Simulation summary

| formula | case | method | remark | result |
|---|---|---|---|---|
| m-HfO2 | Al-Ta pair (Al_Hf–Ta_Hf), charge 0, atom: Ta with 7 O at 1.95 to 2.26 Å, part of the defect | PBEsol ΔSCF on r2SCAN geometries | such values missed their lab check, which had only other elements; the frozen core may make Ta's shifts 10 to 20% too large | Ta 4f core-level shift with respect to Ta_Hf in the +1 charge state -0.42 eV |
| baddeleyite (ZrO2) | Ta-O pair (Ta_Zr–O_i), charge -1, atom: Ta with 8 O at 1.97 to 2.44 Å, part of the defect | HSE06 ΔSCF on r2SCAN geometries | such values missed their lab check, which had only other elements; the frozen core may make Ta's shifts 10 to 20% too large | Ta 4f core-level shift with respect to Ta_Zr in the +1 charge state -0.68 eV |